First-principles data

When MnNiTe2O8 (P-3m1, no. 164) is calculated with HSE12s (remark: doubtful: the run may have ended in a false, metastable or unconverged electronic or spin state), the hole mass (harmonic mean over directions) is 0.689 m_e and the largest spin moment on one atom is 2.939 μB.
When InScB2N4 (P3m1, no. 156) is calculated with DFT (PBEsol), the hole mass (harmonic mean over directions) is 0.647 m_e and the median energy of the optical transitions is 5.959 eV.
When AgScS2 (P3m1) is calculated with r²SCAN+rVV10, the hole mass (harmonic mean over directions) is 0.469 m_e.
When MgHg4S4Te (I-4m2, no. 119) is calculated with TASK (remark: doubtful), the hole mass (harmonic mean over directions) is 0.193 m_e.
When GaB3N4 (Imm2, no. 44) is calculated with r²SCAN+D3(BJ) (remark: doubtful), the hole mass (harmonic mean over directions) is 0.739 m_e.
When Rb5AgO2Te (P4/mmm, no. 123) is calculated with r2SCAN meta-GGA (remark: doubtful), the hole mass (harmonic mean over directions) is 2.124 m_e.
When Si3Ge5O16 (P1, no. 1) (under 1.5 GPa pressure) is calculated with vdW-DF2, the hole mass (harmonic mean over directions) is 3.847 m_e.
When the indium gallium aluminum nitride In2GaAlN4 (Imm2, no. 44) ((001) in-plane biaxial strain of +2%) is calculated with GLLB-SC, the hole mass (harmonic mean over directions) is 0.812 m_e.
We ran AK13 on Li12As2BiP (Imm2, no. 44) (uniaxial strain ∥ [010]: -1.2%) (remark: doubtful) and found that its hole mass (harmonic mean over directions) is 0.520 m_e.
When CsScSe2 (C2/c) is calculated with SOGGA, the hole mass (harmonic mean over directions) is 1.302 m_e.
We ran mTASK on O1-NiO2 (P-3m1) (-1.5% uniaxial strain along [0001]) and found that its hole mass (harmonic mean over directions) is 3.064 m_e.
When Ac2NOCl (P3m1, no. 156) is calculated with r2SCAN meta-GGA, the hole mass (harmonic mean over directions) is 5.779 m_e, the shear modulus (Hill average) is 28.87 GPa, the Young's modulus (Hill average) is 75.25 GPa, the elastic constant C11 is 122.4 GPa and the elastic constant C12 is 69.61 GPa.
When trirutile-type MgTa2O6 (-4.5% biaxial (001) strain at constant perpendicular cell length) is calculated with DFT (PBEsol), the hole mass (harmonic mean over directions) is 1.700 m_e, the energy relative to the unstrained cell is 67.11 meV/atom and the mean in-plane stress, positive in tension is -23.31 GPa.
When Mn2Cl2BrI (R3m, no. 160) is calculated with r²SCAN+rVV10, the hole mass (harmonic mean over directions) is 0.647 m_e and the largest spin moment on one atom is 4.536 μB.
We ran rSCAN on the calcium strontium oxide CaSrO4 (C2/m, no. 12) (under 12 GPa pressure) and found that its hole mass (harmonic mean over directions) is 2.041 m_e.
We ran r2SCAN meta-GGA on Sr2SiPtO6 (I4/m, no. 87) (remark: doubtful) and found that its hole mass (harmonic mean over directions) is 1.558 m_e.